With LAK, we obtain for orthorhombic NiPtRu2 (Cmmm) ((100) plane strained biaxially by +0.8%) a D(E) averaged from about 0.2 eV below to about 0.2 eV above E_F of 1.470 states/eV per atom, an average Fermi velocity of 3.625 10⁵ m/s, a strain energy of 1.940 meV per atom and a mean in-plane normal stress in the tension-positive convention of 2.839 GPa.